Q: What does DFT (PBEsol) give for tetragonal Ag8Ni [I4/mmm, #139]?
A: The DOS within ~0.2 eV of E_F is 0.335 states/eV per atom, the Hill-averaged shear modulus G_H is 38.67 GPa, the E_VRH is 105.3 GPa, the elastic constant C11 is 186.0 GPa, the elastic constant C12 is 78.67 GPa and the elastic constant C13 is 115.1 GPa.

Task: estimate the HSE12s+SOC result for cubic CaLi [Pm-3m, #221].
Answer: volume per atom 32.8 Å^3/atom

Task: estimate the HISS result for Mn2Hf2CSi2 [I4/mmm] (spins ferromagnetic).
Answer: total magnetic moment per atom 0.51 μ_B/atom

Task: estimate the rev-vdW-DF2 result for PdTeBr [C2/m].
Answer: volume per atom 26.0 Å^3/atom

Task: estimate the PBEsol+DMFT result for anhydrous copper nitroprusside (FeCuC5N6O) (under biaxial strain of +0.8% in the (110) plane).
Answer: maximum long-time d-shell magnetic moment in the paramagnetic phase 0.747 μB and instantaneous d-shell moment (maximum over sites) 1.526 μB

Q: What does vdW-DF-cx give for rhombohedral Ti3VTe6 [R-3, #148]?
A: The total magnetic moment per atom is 0.33 μ_B/atom.

Q: What does r2SCAN meta-GGA give for rhombohedral Zr5N4 [R-3m, #166]?
A: The ΔE_f is -1.77 eV/atom.

Task: estimate the rVV10 result for α-CF4 [C2/c, #15] (at 0.5 GPa).
Answer: theoretical lowest direct bandgap 9.176 eV

Task: estimate the r2SCAN meta-GGA result for tetragonal Ag3TlGa2Se6 [I-4, #82].
Answer: harmonic mean of the directional hole effective masses 0.139 m₀

Task: estimate the AM05+U+SOC result for cubic TiVO3 [Pm-3m, #221] (remark: not the ground state).
Answer: DOS within ~0.2 eV of E_F 0.225 states/eV per atom, maximum local spin moment 1.674 μB and magnitude of the largest atomic orbital magnetic moment 0.079 μB

Task: estimate the r2SCAN+D4 result for monoclinic C28H32ZnO9 [C2, #5] (remark: doubtful: it includes the strain energy of another functional's geometry).
Answer: ΔE_f -0.38 eV/atom

Q: What does r2SCAN meta-GGA give for Nb4CdGaC2 [P-6m2] (on the lattice of Nb4InGaC2)?
A: The DOS within ~0.2 eV of E_F is 0.382 states/eV per atom.